Simulation summary

When a surface Pd atom (bonded to 9 Pd, and to O of the adsorbate; 0.1 Å above the adsorbate-free surface's top heavy atom) beside intact adsorbed MeOH on uncovered (111) face of palladium (adsorbed at a surface density of 0.95 × 10¹⁴ per cm²) is calculated with RPBE ΔSCF on r²SCAN+rVV10 geometries, the Pd 3d5/2 binding energy (referenced to the Fermi level, calibrated to one measured line) is 334.94 eV and the Pd 3d5/2 relative binding energy (substrate line set to zero) is -0.14 eV. When a Pd atom (in a molecule with no bond to the surface; bonded to 4 O) of intact adsorbed Pd(acac)2 on hydroxylated α-cristobalite SiO2(101) (single silanols, 4.9 OH/nm²) (adsorbed at a surface density of 0.61 × 10¹⁴ per cm²) is calculated with r²SCAN ΔSCF on r²SCAN+rVV10 geometries (remark: its lab check passed, but had no case like this; its calibration, in a metal, may not carry over; less sure for a transition metal in a compound), the Pd 3d5/2 BE (vs. E_vac of the adsorbate-free surface, one-point calibration to experiment) is 344.03 eV.